Crystal & Symmetry & Functional & ΔEf [eV atom⁻¹] \\
\hline
hexagonal W₆RuC₇ & P-6m2 & DFT-r2SCAN & 0.0 \\